Simulation summary

When Na3Ag3P2 in R-3m is calculated with r2SCAN+rVV10, the density-of-states mass of the electrons is 0.33 mₑ, the electron mass in the lightest direction is 0.14 mₑ, the electron mass in the heaviest direction is 1.35 mₑ, the electrons' distance to the next band at their edge is 1.07 eV, the density-of-states mass of the holes is 1.20 mₑ and the hole mass in the lightest direction is 0.41 mₑ.